DFT results

Ca<sub>2</sub>AlNbO<sub>6</sub> [Fm-3m, cubic] by PBEsol → formation energy -3.04 eV/atom
K<sub>4</sub>OI<sub>2</sub> [I4/mmm, tetragonal] by LDA (remark: doubtful: it includes the strain energy of another functional's geometry) → formation energy -1.59 eV/atom
NiAuSn [I4/mmm] by HSE06 → formation energy -0.09 eV/atom
Ba<sub>8</sub>SbP<sub>3</sub> [Amm2, orthorhombic] by r2SCAN → formation energy -0.97 eV/atom
Ga<sub>3</sub>AlNSbAs<sub>2</sub> [Pm, monoclinic] by optB88-vdW (remark: doubtful: it includes the strain energy of another functional's geometry) → formation energy -0.26 eV/atom
LiInCu<sub>4</sub> [F-43m, cubic] by LDA (remark: doubtful: it includes the strain energy of another functional's geometry) → formation energy -0.09 eV/atom
CaCoOS [Cmc21] by LDA (remark: doubtful: it includes the strain energy of another functional's geometry) → formation energy -1.73 eV/atom
V<sub>4</sub>ZnAlN<sub>2</sub> [P-6m2, hexagonal] by rVV10 → formation energy -0.72 eV/atom
In<sub>2</sub>S<sub>2</sub>Te [I4<sub>1</sub>md, tetragonal] by HSE06 → formation energy -0.59 eV/atom
YCuC<sub>2</sub> [Amm2, orthorhombic] by SCAN (remark: doubtful: it includes the strain energy of another functional's geometry) → formation energy -0.14 eV/atom
CdGeBr<sub>6</sub> [R-3, rhombohedral] by BEEF-vdW → formation energy -0.68 eV/atom
InAl<sub>3</sub>PSb<sub>3</sub> [R3m, rhombohedral] by PBEsol → formation energy -0.16 eV/atom
Ag<sub>2</sub>CdZn<sub>3</sub>AlGaS<sub>8</sub> [P1, triclinic] by r2SCAN+SOC (remark: doubtful: it includes the strain energy of another functional's geometry) → formation energy -0.86 eV/atom
BaPt<sub>2</sub>BAs [I4mm, tetragonal] by PET-OMat-S (machine-learned potential) → formation energy -0.50 eV/atom
BaMgAsF [P4/nmm, tetragonal] by PET-MAD-S 1.6 (machine-learned potential) → formation energy -2.35 eV/atom
Ba<sub>2</sub>SrCaBi<sub>2</sub>Br<sub>2</sub> [R3m, rhombohedral] by PBEsol → formation energy -1.48 eV/atom